Simulation summary

According to r²SCAN, GeMnRu2 (#123) has a nearest-neighbour bond length d(Ru–Ge) of 2.59 Å and a nearest-neighbour bond length d(Ru–Mn) of 2.59 Å.

At the r²SCAN level, MgPd4Sr2Zn3 (#115) shows a nearest-neighbour bond length d(Pd–Zn) of 2.54 Å, a nearest-neighbour bond length d(Mg–Pd) of 2.62 Å and a nearest-neighbour bond length d(Sr–Zn) of 3.29 Å.

According to r²SCAN+rVV10, Cs2LaPaS4 (P2/m) has a nearest-neighbour bond length d(Pa–S) of 2.80 Å, a nearest-neighbour bond length d(La–S) of 2.90 Å and a nearest-neighbour bond length d(Cs–S) of 3.45 Å.

According to r²SCAN, AuCrNi6 (#123) has a nearest-neighbour bond length d(Cr–Ni) of 2.48 Å, a shortest Ni–Ni bond length of 2.48 Å and a nearest-neighbour bond length d(Ni–Au) of 2.54 Å.

According to r²SCAN, IrRh5Ta6 (#71) has a nearest-neighbour bond length d(Ta–Ir) of 2.78 Å and a nearest-neighbour bond length d(Ta–Rh) of 2.78 Å.

At the r²SCAN level, AgLa2O (#63) shows a nearest-neighbour bond length d(La–O) of 2.52 Å and a shortest Ag–Ag bond length of 2.94 Å.

According to r²SCAN, Ag2CeNa2S4 (#12) has a nearest-neighbour bond length d(Ag–S) of 2.49 Å, a nearest-neighbour bond length d(Ce–S) of 2.76 Å and a nearest-neighbour bond length d(Na–S) of 2.87 Å.

At the r²SCAN level, Ba5Cu2In (#140) shows a shortest Cu–Cu bond length of 2.45 Å, a nearest-neighbour bond length d(Ba–Cu) of 3.40 Å and a nearest-neighbour bond length d(Ba–In) of 3.73 Å.

At the r²SCAN level, AsPt5Y (#123) shows a nearest-neighbour bond length d(Pt–As) of 2.54 Å and a nearest-neighbour bond length d(Y–Pt) of 2.88 Å.

According to r²SCAN, CdF6K3 (#2) has a nearest-neighbour bond length d(Cd–F) of 2.05 Å and a nearest-neighbour bond length d(K–F) of 2.52 Å.

According to r²SCAN, Sc3Zr3MnAs2 (P-62m) has a nearest-neighbour bond length d(Zr–Mn) of 2.65 Å, a nearest-neighbour bond length d(Zr–As) of 2.85 Å and a nearest-neighbour bond length d(Sc–As) of 2.96 Å.

At the r²SCAN level, Na2AgUS4 (P2/m) shows a nearest-neighbour bond length d(U–S) of 2.54 Å, a nearest-neighbour bond length d(Ag–S) of 2.67 Å and a nearest-neighbour bond length d(Na–S) of 2.79 Å.